First-principles data

Compound & Space group & Method & Result \\
\hline
Ag₃Sn₃Se₈ & #166 & r2SCAN+rVV10 & Ag-4d N(EF) per eV per Ag atom 0.42; Sn-5s N(EF) per eV per Sn atom 0.043; Sn-5p N(EF) per eV per Sn atom 0.023; Se-4p N(EF) per eV per Se atom 0.59 \\
Ba2Ga7Si & P-4m2 & DFT-r2SCAN & Ba-5d N(EF) per eV per Ba atom 0.17; Ga-4s N(EF) per eV per Ga atom 0.038; Ga-4p N(EF) per eV per Ga atom 0.19; Si-3p N(EF) per eV per Si atom 0.25 \\
MnPd₆Au₂ & #2 & DFT-r2SCAN & Mn-3d N(EF) per eV per Mn atom 0.067; Pd-4d N(EF) per eV per Pd atom 0.74; Au-5d N(EF) per eV per Au atom 0.19 \\
LaNiSn₃ & #65 & DFT-r2SCAN & La-5d N(EF) per eV per La atom 0.52; La-4f N(EF) per eV per La atom 0.065; Ni-3d N(EF) per eV per Ni atom 0.35; Sn-5s N(EF) per eV per Sn atom 0.022; Sn-5p N(EF) per eV per Sn atom 0.17 \\
Ta₂Mn₃Si & #194 & DFT-r2SCAN & Ta-5d N(EF) per eV per Ta atom 0.65; Mn-3d N(EF) per eV per Mn atom 0.76; Si-3p N(EF) per eV per Si atom 0.22 \\
La₃ON₂ & #71 & DFT-r2SCAN & La-5d N(EF) per eV per La atom 0.37; La-4f N(EF) per eV per La atom 0.056; O-2p N(EF) per eV per O atom 0.025; N-2p N(EF) per eV per N atom 0.048 \\
Sr₃GaAlSi₂ & #44 & DFT-r2SCAN & Sr-4d N(EF) per eV per Sr atom 0.36; Ga-4s N(EF) per eV per Ga atom 0.037; Ga-4p N(EF) per eV per Ga atom 0.21; Al-3p N(EF) per eV per Al atom 0.20; Si-3p N(EF) per eV per Si atom 0.14 \\
Y5MgPd6 & Immm & DFT-r2SCAN & Y-4d N(EF) per eV per Y atom 0.70; Pd-4d N(EF) per eV per Pd atom 0.16 \\
LaIrAuGe₂ & #129 & DFT-r2SCAN & La-5d N(EF) per eV per La atom 0.64; La-4f N(EF) per eV per La atom 0.11; Ir-5d N(EF) per eV per Ir atom 0.49; Au-5d N(EF) per eV per Au atom 0.12; Ge-4s N(EF) per eV per Ge atom 0.036; Ge-4p N(EF) per eV per Ge atom 0.41 \\
Tl₂PuTe₃ & #12 & r2SCAN+rVV10 & Tl-6s N(EF) per eV per Tl atom 0.16; Tl-6p N(EF) per eV per Tl atom 0.032; Pu-6d N(EF) per eV per Pu atom 0.17; Pu-5f N(EF) per eV per Pu atom 2.32; Te-5s N(EF) per eV per Te atom 0.004; Te-5p N(EF) per eV per Te atom 0.25 \\
Zr₅P₂Se₄ & #166 & r2SCAN+rVV10 & Zr-4d N(EF) per eV per Zr atom 0.50; P-3p N(EF) per eV per P atom 0.041; Se-4p N(EF) per eV per Se atom 0.063 \\
Ti₄Mo₂Ga₃C₃ & #15 & DFT-r2SCAN & Ti-3d N(EF) per eV per Ti atom 0.51; Mo-4d N(EF) per eV per Mo atom 0.58; Ga-4s N(EF) per eV per Ga atom 0.009; Ga-4p N(EF) per eV per Ga atom 0.12; C-2p N(EF) per eV per C atom 0.056 \\
Ti₃AuC & #11 & DFT-r2SCAN & Ti-3d N(EF) per eV per Ti atom 0.83; Au-5d N(EF) per eV per Au atom 0.11; C-2p N(EF) per eV per C atom 0.057 \\
ZrMoGe & Pnma & DFT-r2SCAN & Zr-4d N(EF) per eV per Zr atom 0.50; Mo-4d N(EF) per eV per Mo atom 0.58; Ge-4s N(EF) per eV per Ge atom 0.006; Ge-4p N(EF) per eV per Ge atom 0.076 \\
Ca₂Ni₄SnGe₃ & #115 & DFT-r2SCAN & Ca-3d N(EF) per eV per Ca atom 0.34; Ni-3d N(EF) per eV per Ni atom 0.57; Sn-5s N(EF) per eV per Sn atom 0.034; Sn-5p N(EF) per eV per Sn atom 0.30; Ge-4s N(EF) per eV per Ge atom 0.036; Ge-4p N(EF) per eV per Ge atom 0.44 \\
Sc₃Se₂S₂ & #12 & DFT-r2SCAN & Sc-3d N(EF) per eV per Sc atom 0.71; Se-4p N(EF) per eV per Se atom 0.050; S-3p N(EF) per eV per S atom 0.054 \\
Pd₃Ag₄ & #71 & DFT-r2SCAN & Pd-4d N(EF) per eV per Pd atom 0.49; Ag-4d N(EF) per eV per Ag atom 0.052 \\
Sr₂Co₁₂P₇ & #174 & DFT-r2SCAN & Sr-4d N(EF) per eV per Sr atom 0.14; Co-3d N(EF) per eV per Co atom 0.32; P-3p N(EF) per eV per P atom 0.10 \\
Mg₂SbSe & #166 & DFT-r2SCAN & Sb-5s N(EF) per eV per Sb atom 0.012; Sb-5p N(EF) per eV per Sb atom 0.93; Se-4p N(EF) per eV per Se atom 0.019 \\
La₂Fe₂Si₂B & #12 & DFT-r2SCAN & La-5d N(EF) per eV per La atom 0.45; La-4f N(EF) per eV per La atom 0.047; Fe-3d N(EF) per eV per Fe atom 0.51; Si-3p N(EF) per eV per Si atom 0.11; B-2p N(EF) per eV per B atom 0.11 \\
Sr4Bi11 & P-1 & r2SCAN+rVV10 & Sr-4d N(EF) per eV per Sr atom 0.28; Bi-6s N(EF) per eV per Bi atom 0.032; Bi-6p N(EF) per eV per Bi atom 0.47 \\
Tl₂CeU₂Se₆ & #12 & r2SCAN+rVV10 & Tl-6s N(EF) per eV per Tl atom 0.001; Tl-6p N(EF) per eV per Tl atom 0.008; Ce-5d N(EF) per eV per Ce atom 0.074; Ce-4f N(EF) per eV per Ce atom 0.25; U-6d N(EF) per eV per U atom 0.041; U-5f N(EF) per eV per U atom 0.66 \\
Y₃Mg₃PtSi₂ & #189 & DFT-r2SCAN & Y-4d N(EF) per eV per Y atom 0.49; Pt-5d N(EF) per eV per Pt atom 0.095; Si-3p N(EF) per eV per Si atom 0.18 \\
CsAuCl3 & Pm-3m & r2SCAN+rVV10 & Au-5d N(EF) per eV per Au atom 0.37; Cl-3p N(EF) per eV per Cl atom 0.16 \\